{"formula": "CdHgS₂", "sg": "#156", "xc": "an optimally tuned hybrid (PBE-based, with a spin-orbit correction)", "computed Eg^dir − Eg (optimally tuned hybrid) [eV]": 0.00}
{"formula": "SnHf₇O₁₆", "sg": "#1", "xc": "r2SCAN meta-GGA", "formation energy per atom [eV/atom]": -3.54}
{"formula": "Na₃AsO₃S", "sg": "#161", "xc": "r2SCAN+rVV10", "calculated density [g/cm3]": 3.01, "ΔE vs. competing phases [meV per atom]": -2, "E_coh [eV/atom]": 3.92}
{"formula": "Y3ScAl4O12", "sg": "Pm", "xc": "r2SCAN meta-GGA", "calculated density [g/cm3]": 5.09, "ΔE vs. competing phases [meV per atom]": 35, "E_coh [eV/atom]": 6.85}
{"formula": "Hg₃CdIn₂O₁₀B₂", "sg": "#55", "xc": "r2SCAN meta-GGA", "average volume per atom [Å³ per atom]": 12.9}
{"formula": "PbZrO₃ (lead zirconate)", "sg": "#148", "xc": "r2SCAN meta-GGA", "bulk modulus [GPa]": 36, "measured": "PbZrO3 (orthorhombic (I), Pbam): bulk modulus = 154 GPa (K0' fixed at 4, Birch-Murnaghan fit, X-ray diffraction)"}
{"formula": "In₂SeS₂", "sg": "#9", "xc": "r2SCAN+rVV10", "G [GPa]": 15, "Young's modulus E [GPa]": 38}
{"formula": "ZnAuSc₂", "sg": "#225", "xc": "r2SCAN meta-GGA", "calculated density [g/cm3]": 7.72, "ΔE vs. competing phases [meV per atom]": 15, "E_coh [eV/atom]": 3.86, "DOS at the Fermi level [per eV per atom]": 0.61}